First-principles data

formula	symmetry	case	functional	result
Sr2YFeO5	#36	-	r²SCAN+U	isochoric specific heat at 298 K 0.466 J/(g K)
TeSO5	P-1	-	r²SCAN+rVV10	volume 13.3 Å³ per atom
SrFeP2O7	#14	-	r²SCAN+U and HSE06	highest polar longitudinal frequency 1205 cm-1
SrVO3Cl	#62	T = 600 K	DFT (r2SCAN)	lattice thermal conductivity 1.5 W/(m K); isotopically pure lattice thermal conductivity 1.5 W/(m K); lattice thermal conductivity in 100 nm grains 1.5 W/(m K); lattice thermal diffusivity 0.61 mm²/s; isochoric heat capacity 2.49 MJ/(m³ K); heat capacity weighted anharmonic linewidth percent of frequency 7.4
Sr2BN2Cl	#62	-	DFT (r2SCAN)	nearest neighbours (B–N) 1.34 Å; nearest neighbours (Sr–N) 2.51 Å; nearest neighbours (Sr–Cl) 3.00 Å
CaTi4O9	#85	T = 300 K	DFT (r2SCAN)	lattice thermal conductivity within one 100 nm grain (a) 4.7 W/(m K); lattice thermal conductivity within one 100 nm grain (b) 4.7 W/(m K); lattice thermal conductivity within one 100 nm grain (c) 3.2 W/(m K)
chalcopyrite lithium selenoindate	#122	-	r²SCAN+rVV10 and r²SCAN	strongest Raman line 162 cm-1; strongest Raman line percent of area 50; strongest Raman line efficiency 1500 ×10⁻⁹ per cm per sr; total Raman efficiency 3000 ×10⁻⁹ per cm per sr; mean electronic permittivity 5.37
Al2GeTe4	I-4	-	r²SCAN and r²SCAN+rVV10	electronic permittivity 9.28; ionic permittivity 3.40; refractive index 3.05; birefringence 0.307; reflectance below the gap 0.256; electronic polarisability 40.8 Å³ per formula unit
Ni2PdF8	#12	-	r²SCAN+U	mean phonon frequency (Ni) 222 cm-1; mean phonon frequency (Pd) 276 cm-1; mean phonon frequency (F) 327 cm-1
CaCo3(CO3)4	#1	-	r²SCAN+U and HSE06	static permittivity 9.3
InAl3P4	#215	electron carriers	PBEsol on HSE06 bands + spin-orbit coupling	drift mobility at 300 K 280 cm²/(V s); weighted mobility at 300 K 220 cm²/(V s); diffusion coefficient at 300 K 7.2 cm²/s; momentum relaxation time at 300 K 71 fs; acoustic branches share of resistance to nearest 5 percent 15; conductivity mass at 300 K 0.44 m_e
BaGd2ZnO5	Pnma	-	r²SCAN and HSE06	highest polar longitudinal frequency 593 cm-1